Simulation summary

Q: What does TPSS give for WP in P-6m2 (-3% biaxial strain in the (0001) plane)?
A: The N(E) within ~0.2 eV of E_F is 0.346 states/eV per atom and the avg. Fermi velocity v_F is 7.505 10⁵ m/s.

Q: What does r2SCAN give for MnP-type nickel germanide?
A: The N(E) within ~0.2 eV of E_F is 0.254 states/eV per atom.

Task: estimate the PBEsol result for Zr3Ga2 in P4/mbm.
Answer: N(E) within ~0.2 eV of E_F 1.073 states/eV per atom

Q: What does PBE give for Pt₃PdSi₄ in Pm, #6 (+2.4% equibiaxial strain in (100))?
A: The N(E) within ~0.2 eV of E_F is 0.256 states/eV per atom, the strain energy per atom is 14.88 meV/atom and the mean in-plane stress σ_∥ (positive = tensile) is 5.976 GPa.

Q: What does PBEsol give for MoSi in P2₁3, #198?
A: The N(E) within ~0.2 eV of E_F is 0.694 states/eV per atom.

Q: What does PBEsol give for Ti4Al2CN in P-3m1 (-3.6% biaxial strain in the (10-10) plane, other dimensions held)?
A: The N(E) within ~0.2 eV of E_F is 0.426 states/eV per atom and the mean in-plane stress σ_∥ (positive = tensile) is -16.49 GPa.

Q: What does rev-vdW-DF2 give for GeBiSbS4 in R3m (on the lattice of GeBiSbSe4) (remark: doubtful)?
A: The N(E) within ~0.2 eV of E_F is 0.107 states/eV per atom.

Task: estimate the LAK result for HfZrN₂ in P-6m2, #187.
Answer: N(E) within ~0.2 eV of E_F 0.257 states/eV per atom

Q: What does PW91 give for HfZrC2 in P4/mmm (-2.4% uniaxial strain along [001])?
A: The N(E) within ~0.2 eV of E_F is 0.137 states/eV per atom.

Q: What does LAK give for Pb2FeBiO6 in P4/mmm (on the lattice of Pb2FeNbO6)?
A: The N(E) within ~0.2 eV of E_F is 0.107 states/eV per atom, the electron spin polarization in an energy window around E_F is 64.94 % and the maximum site-projected spin moment is 3.953 Bohr magnetons.

Q: What does PBE give for Ba₂RuTaO₆ in P4/mmm, #123 (+3% equibiaxial strain in (001))?
A: The N(E) within ~0.2 eV of E_F is 0.296 states/eV per atom, the electron spin polarization in an energy window around E_F is -48.66 %, the maximum site-projected spin moment is 0.940 Bohr magnetons, the strain energy per atom is 24.49 meV/atom and the mean in-plane stress σ_∥ (positive = tensile) is 9.360 GPa.

Task: estimate the PW91 result for LaPdInGa in Cmmm, #65.
Answer: N(E) within ~0.2 eV of E_F 0.683 states/eV per atom